At the LDA level, a neutral Fe vacancy (site 2 of 5) in Fe7NiB4 (space group Amm2) (36-atom cell, from the pure elements) (remark: doubtful: it includes the strain energy of another functional's geometry) shows a formation energy of 2.93 eV.

At the LDA level, a neutral Va(In) center (site 1 of 8) in In8N3Sb5 (space group #8) (48-atom cell, from the pure elements) (remark: doubtful: it includes the strain energy of another functional's geometry) shows a formation energy of 0.98 eV.

At the SevenNet-0 (machine-learned potential) level, a neutral Rh-on-Au antisite in Nb6RhAu (space group Pm-3) (32-atom cell, from the pure elements) shows a formation energy of -0.76 eV.

According to LDA, a neutral Va(O) center in Al4CN2O (space group #121) (40-atom cell, from the pure elements) (remark: doubtful: it includes the strain energy of another functional's geometry) has a formation energy of 6.93 eV.

At the r2SCAN+D4 level, a neutral Zn(Cu) center in Mg2Cu3Zn (space group #194) (36-atom cell, from the pure elements) shows a formation energy of -0.23 eV.

At the MACE-MPA-0 (machine-learned potential) level, a neutral Va(P) center (site 2 of 3) in Ga6P3As2Sb (space group #6) (24-atom cell, from the pure elements) shows a formation energy of 2.29 eV.

At the AM05 level, a neutral Mo vacancy (site 5 of 6) in NbMo11Al4 (space group Amm2) (32-atom cell, from the pure elements) (remark: doubtful: it includes the strain energy of another functional's geometry) shows a formation energy of 4.06 eV.

According to HSE06, a neutral Va(C) center in Si3C (space group #164) (32-atom cell, Si-rich) (remark: doubtful: it includes the strain energy of another functional's geometry) has a formation energy of 0.80 eV.

At the HSE06 level, a neutral Va(As) center (6-fold site) in CaPd6As4 (space group #187) (33-atom cell, from the pure elements) (remark: doubtful: it includes the strain energy of another functional's geometry) shows a formation energy of 1.28 eV.

At the optB88-vdW level, a neutral Va(Ge) center in cristobalite-type germania (space group #92) (24-atom cell, O-rich) (remark: doubtful: it includes the strain energy of another functional's geometry) shows a formation energy of 5.48 eV.

At the r²SCAN level, a neutral Va(Sc) center (site 2 of 2) in ordered YSc1.5Ga0.5N3 (space group #12) (36-atom cell, from the pure elements) (remark: doubtful: a missing or small moment may come from starting with too little spin, or none) shows a formation energy of 9.57 eV.

According to HSE06, a neutral Va(Sb) center (site 3 of 5) in In5AlAsSb5 (space group #8) (36-atom cell, from the pure elements) (remark: doubtful: it includes the strain energy of another functional's geometry) has a formation energy of 3.36 eV.

According to r2SCAN+SOC, a neutral Pt(Zn) center (site 1 of 5) in Sr2PtZn7 (space group #115) (30-atom cell, from the pure elements) (remark: doubtful: it includes the strain energy of another functional's geometry) has a formation energy of -1.10 eV.

According to PET-OMAD-S (machine-learned potential), a neutral Va(Ba) center in BaPtAl6 (space group #123) (32-atom cell, from the pure elements) has a formation energy of 2.79 eV.

At the PET-OMat-S (machine-learned potential) level, a neutral Zn vacancy (site 1 of 6) in CdZn3O4 (space group Pm) (32-atom cell, from the pure elements) shows a formation energy of 5.46 eV.

According to r²SCAN, a neutral Rh-on-Mn antisite in ZrMnRh2 (space group P4/mmm) (32-atom cell, from the pure elements) (remark: not the ground state) has a formation energy of 0.59 eV.

According to PBEsol, a neutral Se(Ga) center in Y4GaTeSe2 (space group #10) (32-atom cell, from the pure elements) has a formation energy of -2.46 eV.

According to PET-OMat-S+D3(BJ) (machine-learned potential), a neutral Va(K) center in K2TeBr4I2 (space group #12) (36-atom cell, from the pure elements) has a formation energy of 3.85 eV.

At the PBEsol level, a neutral Va(O) center (next to 1 Fe, 4 Mg and 1 V) in Mg6VFeO8 (space group #123) (32-atom cell, from the pure elements) shows a formation energy of 5.59 eV.

According to HSE06, a neutral Va(Zn) center (site 2 of 3) in HgZn2S3 (space group #25) (48-atom cell, from the pure elements) (remark: doubtful: it includes the strain energy of another functional's geometry) has a formation energy of 5.16 eV.

According to optB86b-vdW, a neutral Va(Ir) center (site 4 of 4) in V2Ir9Cu (space group #123) (48-atom cell, from the pure elements) (remark: doubtful: it includes the strain energy of another functional's geometry) has a formation energy of 2.25 eV.

According to PBEsol, a neutral Ga(i) center in Zr4PtGa3 (space group #25) (32-atom cell, from the pure elements) has a formation energy of 1.08 eV.

At the MACE-MPA-0 (machine-learned potential) level, a neutral Va(Pr) center in Sr2PrSbO6 (space group #14) (40-atom cell, from the pure elements) shows a formation energy of 10.44 eV.

According to PET-OMat-S+D3(BJ) (machine-learned potential), a neutral Ga(Li) center (site 2 of 2) in Li3AlGa2O6 (space group #12) (36-atom cell, from the pure elements) has a formation energy of 5.68 eV.